Calculated properties

monoclinic Rb2ScSbSe4 (P2/m) by PBEsol → mean electron mass 0.33 electron masses
monoclinic Sc3Se2S2 (C2/m), -1% axial strain in the [010] direction by PBEsol → calculated band gap 0.00 eV